Computed values

| crystal | symmetry | case | experimental value | functional | remark | formation enthalpy [eV atom⁻¹] |
|---|---|---|---|---|---|---|
| delafossite cuprous ferrite | #166 | - | formation enthalpy = -127.3 kcal/mol (single crystal, 298 K) | vdW-DF-C09 | doubtful: it includes the strain energy of another functional's geometry | -1.09 |
| Hf4RuAlC2 | P-6m2 | - | - | MS1 | - | -0.64 |
| Pd7AlGe2 | I4/mmm | - | - | r²SCAN+rVV10 | doubtful: it includes the strain energy of another functional's geometry | -0.56 |
| LiZrPdGa | P-43m | - | - | r²SCAN | - | -0.54 |
| IrCo6Ti5 | #65 | - | - | r²SCAN | - | -0.29 |
| TiCo2PdSi4 | #6 | - | - | PBEsol | - | -0.52 |
| Mg2Zn2CdSe4Te | #8 | Cm configuration, 50% heteroatomic pairs | - | PET-OMAD-S (machine-learned potential) | - | -0.76 |
| AgCu3S2 | #166 | - | - | LAK | doubtful: it includes the strain energy of another functional's geometry | -0.09 |
| Cs2TiClBr5 | #107 | - | - | HSE06 | doubtful: it includes the strain energy of another functional's geometry | -1.77 |
| Ti2Co4IrPt | #123 | - | - | r²SCAN | - | -0.39 |
| ordered Co3Al2.5Ga1.5 | #6 | Pm configuration, 50% heteroatomic pairs | - | r²SCAN+rVV10 | doubtful: it includes the strain energy of another functional's geometry | -0.33 |
| ZnPo | F-43m | - | - | RPA@r²SCAN | - | -0.39 |
| Sr6CTeCl6 | #123 | - | - | r²SCAN | - | -1.99 |
| VHfS4 | #82 | ferromagnetic | - | PBEsol | - | -0.84 |
| ZrSi5Ge6 | P3m1 | - | - | PBEsol | - | 0.13 |
| Cu3AsS4 | #121 | - | Cu3AsS4 (phase not stated): formation enthalpy = -172.2 kJ/mol (298 K, EMF) | r²SCAN | - | -0.30 |
| B3AlP3As | #25 | - | - | PET-MAD-S 1.6 (machine-learned potential) | - | -0.30 |
| PbSn2ZnTe4 | #10 | - | - | N12 | doubtful: it includes the strain energy of another functional's geometry | -0.19 |
| Ni12In3Sn | #123 | - | - | PBEsol | - | -0.10 |
| BaCuSi2 | Cmcm | - | - | LDA | doubtful: it includes the strain energy of another functional's geometry | -0.34 |
| Ta2MoSe2Te4 | P3m1 | - | - | r²SCAN+rVV10 | - | -0.43 |
| ordered CaAl1.5Ga2.5 | #3 | - | - | PET-OMAD-S (machine-learned potential) | - | -0.31 |
| Cu3HgTe4 | #215 | - | - | LDA | - | 0.02 |
| Pd4AuAgSn4 | #6 | - | - | MACE-MPA-0 (machine-learned potential) | - | -0.38 |
| FeNiAu2 | #99 | - | - | LDA | - | 0.09 |
| HfTiV2Ge2 | #65 | - | - | optPBE-vdW | doubtful: it includes the strain energy of another functional's geometry | -0.55 |
| Ru2Ni2Ge3Si | #6 | - | - | r²SCAN | - | -0.33 |
| In2PbMnCl6 | #148 | - | - | PBEsol | - | -0.97 |
| Mg2ZrTiO6 | #123 | - | - | r²SCAN | - | -2.75 |
| cesium tetrafluoromanganate(II) | #139 | - | - | r²SCAN | not the ground state | -2.98 |
| Sc5HfAg4 | P4/mmm | - | - | vdW-DF-cx | doubtful: it includes the strain energy of another functional's geometry | -0.23 |
| Ag2Ge4O9 | #29 | - | - | r²SCAN | - | -1.39 |